Simulation summary

Cs5AgS2 [Imm2]; GGA-PBE; formation energy: -0.72 eV per atom
tetragonal CsAs₄F₁₃ [I-4]; GGA-PBE; formation energy: -2.26 eV per atom
orthorhombic Ca₂Pt₂Ge (calcium platinum germanide) [Immm]; GGA-PBE; formation energy: -0.92 eV per atom
tetragonal intermetallic Ru₂NbSn [I4/mmm]; r²SCAN; formation energy: -0.31 eV per atom